When the recoil ejection of F from the surface of Si(111) with singly terminated top-layer atoms (7.8 per nm² carrying F instead of Cl, any others keeping Cl) (6.741 eV primary knock-on atom F in the topmost position, 1 F–Si bond to the slab, directed along the normal toward vacuum, 1.15 nm² cell, 0 K, one simulation) is calculated with r2SCAN molecular dynamics, the pull-back force on F at 6.85 fs is 4.35 eV/Å, the pull-back force on F at 15.34 fs is 3.19 eV/Å, the pull-back force on F at 26.68 fs is 1.81 eV/Å, the pull-back force on F at 39.22 fs is 1.03 eV/Å and the pull-back force on F at 58.15 fs is 0.39 eV/Å.
When the recoil ejection of F from the surface of initially bare monoclinic HfO2(-111), then modified (O replaced by 2 F: 0.8 per nm²) (kick along the outward normal to the F atom, which has 3 F-Hf bonds to the surface and is outermost, 1.31 nm² cell at 0 K, one trajectory after a recoil of 7.889 eV) is calculated with r2SCAN molecular dynamics, the pull-back force on F at 6.15 fs is 2.77 eV/Å, the pull-back force on F at 12.93 fs is 2.61 eV/Å, the pull-back force on F at 19.24 fs is 1.96 eV/Å, the pull-back force on F at 27.68 fs is 1.36 eV/Å, the pull-back force on F at 37.01 fs is 0.93 eV/Å and the pull-back force on F at 45.41 fs is 0.65 eV/Å.